Computed values

| Compound | System | Method | Remark | Result |
|---|---|---|---|---|
| NH3-promoted hydrolytic cleavage of the Si–N bond of Si(OSiH3)2(NH2)-NHSiH3 (a cluster representing silicon oxynitride) in water | associative pathway, 3 additional explicit waters, etchant concentration 1 mol/L | ωB97M-V/C-PCM//B3LYP-D4 | this method missed its lab check | G(reactant complex) − G(separated reactants) at 25 °C 32.7 kJ/mol; free energy of TS1 (Si–O formation with H transfer) relative to the isolated reactants at 25 °C 56.7 kJ/mol; Gibbs free energy of the first intermediate (adduct) relative to the separated reactants at 25 °C 47.5 kJ/mol; relative free energy of the second transition structure (H transfer) at 25 °C, with the sum of the isolated reactants set to zero 56.8 kJ/mol; relative Gibbs energy of the adduct INT2 (25 °C, separated reactants as zero) 4.8 kJ/mol; relative Gibbs energy of intermediate 3 (adduct, 25 °C, separated reactants = 0) 33.7 kJ/mol |
| NbOI2-type TiOI2 monolayer | undisplaced configuration, polar-phase lattice constants | LDA | not checked against measurements; rough, as the gap is nearly or fully closed; the gap closes away from the polar form, so it's sensitive to the k-mesh | total energy with respect to the polar structure 2.89 meV per 8-atom cell |